Calculated properties

r²SCAN predicts that the neutral gallium vacancy in AlGaCu (F-43m, No. 216) (pure-element reservoirs, 24-atom supercell) has a formation energy of 1.89 eV.
PET-OMAD-S (machine-learned potential) gives Al<sub>12</sub>Nb(001) (Im-3, No. 204) (11.4 Å thick) a surface energy of 1.25 J/m2.
rev-vdW-DF2 gives a nanosheet of ZrNbS<sub>2</sub>Te<sub>2</sub> (P2/m, No. 10) (2 ML) a work function of 4.98 eV.
HSE06@PBE predicts that BaSeO3 (P21/m) has a computed band gap of 5.15 eV.
GGA-PBEsol predicts that zinc blende ZnSe(110) (6.0 Å thick) has a surface energy of 0.44 J/m2. Experimentally, it has a surface energy of 0.6 J/m² ((110) face, fracture energy, fracture experiments).
PET-OMAD-S (machine-learned potential) gives P substituting for Se in KMo3Se3 (P63/m) (1 in 12) a substitution energy of 0.83 eV.
PBEsol+D3(BJ) predicts that the (001) surface of LiBeAs (P4/nmm) (6.1 Å film) has an electron affinity of 1.99 eV.
LDA predicts that NbO (Pm-3m, No. 221) has a density of states within about 0.4 eV of the Fermi level of 0.421 states/eV per atom.